- CoNiGe2Si2 in R3m, 5 GPa: PBEsol volume 13 Å³ per atom
- CoNi2Zn in P4/mmm: PBEsol ΔEf -0.1 eV atom⁻¹
- Sr2Cu2ZnO2S2 in I4/mmm: PBEsol ΔEf -1.5 eV atom⁻¹
- InAl4P4As in R3m: r2SCAN reciprocal of the direction-averaged inverse hole effective mass 0.371 m_e